[PBEsol+SOC] KNdW₂O₈ (space group C2/m): largest single-site spin moment (m_max) = 2.763 μ_B, magnitude of the largest atomic orbital magnetic moment = 2.105 μ_B
[CHGNet 0.3.0 (machine-learned potential)] M-type GdTaO₄ (space group C2/c), (010) face, 16.5 Å slab: surface energy = 0.94 J m-2